Computed values

According to optB88-vdW, Al$_3$B$_5$N$_8$ (Imm2, #44) has a calculated bandgap of 1.94 eV. According to DFT-PBE, MgZn$_2$S$_2$Se (P3m1, #156) has a calculated bandgap of 1.85 eV. According to DFT-r2SCAN, cubic PbTiO3 (Pm-3m) (started as Pmmm) has a calculated bandgap of 1.96 eV. At the DFT-HSE06 level, YScN$_2$ (I4$_1$/amd, #141) shows a calculated bandgap of 0.97 eV.